Formula	Space group	Case	Theory	Remark	Result	lab value
Nb₇HfC₂N₆	Pmm2	biaxially strained by -3.6% in the (100) plane, cell otherwise fixed	GGA-PBE	-	N(E) within ~0.4 eV of EF 0.411 states/eV per atom; energy relative to the unstrained structure 77.16 meV/atom; average in-plane normal stress (+ tensile, − compressive) -33.84 GPa	-
Sn₃Si₅C₄Ge₄	P3m1	-	LDA	-	N(E) within ~0.4 eV of EF 0.188 states/eV per atom	-
V2MoReSeS7	-	sheet, on the lattice of W2MoReSeS7	HSEsol	doubtful	ionisation energy 6.10 eV	-
ZrHfN₂	P6̄m2	biaxially strained by -3.6% in the (0001) plane, cell otherwise fixed	GGA-PBEsol	without LO-TO splitting	highest-frequency Γ mode without LO–TO splitting 702 cm-1	-
wurtzite AlN	P6₃mc	-	GW (G0W0@PBE)	-	calculated Eg (direct) 5.706 eV	band gap 6.2 eV (2H, 300 K)
PtSnZrSe₆	R3	-	rev-vdW-DF2	-	V/N 24.8 A^3/atom	-
NiCuSe₂	P3m1	(0001)-plane biaxial strain: +2%	LDA	-	N(E) within ~0.4 eV of EF 0.606 states/eV per atom	-
KSrZrNbO6	P42/mmc	-	r²SCAN	doubtful	mh* (harmonic average over directions) 1.408 m_0	-
YHg	Pm-3m	-	CHGNet 0.3.0 (machine-learned potential)	-	bulk modulus B 60 GPa	-
WLi₂O₄	Fd3̄m	biaxially strained by +2.4% in the (001) plane, cell otherwise fixed	HSE06@PBE	-	calculated energy band gap 6.51 eV	unstrained WLi2O4 (R-3): optical gap 4.1 eV (direct-transition Tauc fit, Kubelka-Munk Tauc plot)
Al₅Cu₂NiRh₂	C2/m	-	GGA-PBEsol	-	shortest bond length from Rh to its first coordination sphere 2.512 Å; maximum distance from Rh to its first-shell neighbors 3.030 Å	-
Ga₂InAs₃	P6₃mc	-	PET-OMat-S (machine-learned potential)	-	V/N 25.8 A^3/atom	-